First-principles data

r2SCAN+rVV10 predicts that a Cl atom (bonded to Mo; Cl-Mo 2.56 Å) of intact adsorbed MoO2Cl2 on GaN(10-10) fully covered with Ga-NH2 and N-H groups (one NH2 per top Ga, one H per top N) (surface concentration Γ = 1.01 nm⁻²) has a height relative to the topmost heavy atom of the surface before adsorption of 1.4 angstrom.
r2SCAN+rVV10 predicts that a C atom (in C6O5W; bonded to O and W; C-O 1.18 Å, C-W 1.99 Å; one of 3 alike) of reacted W(CO)6 (split into C6O5W (on Si and Ti) and O (on Si and Ti)) on bare C54-TiSi2(001) (coverage 0.64 per nm²) (remark: the thin slab distorts; the surface is metastable, as it has a lower form; other products may be lower) has a height relative to the topmost heavy atom of the surface before adsorption of 2.5 angstrom.
r2SCAN+rVV10 predicts that a C atom (in C5HF6O2; bonded to 3 F and C; C-F 1.32 to 1.39 Å, C-C 1.55 Å) of reacted hexafluoroacetylacetone (enol) (split into C5HF6O2 (on Hf) and H (on O)) on fluorinated m-HfO2(001) with 7.6 bridging F/nm² (surface concentration Γ = 0.95 nm⁻²) (remark: one of several forms of this termination; the surface is metastable, as it has a lower form; other products may be lower) has a height relative to the topmost heavy atom of the surface before adsorption of 2.1 angstrom.
r2SCAN+rVV10 gives a Cl atom (bonded to Ta, and to Si of the surface; Cl-Ta 2.85 Å, Cl-surface Si 2.08 Å) of intact adsorbed TaCl5 on clean β-Si3N4(0001) slab (surface concentration Γ = 0.67 nm⁻²) (remark: the surface is metastable, as it has a lower form; partly dissociated, with a bond stretched by over 18%) a height relative to the topmost heavy atom of the surface before adsorption of 1.6 angstrom.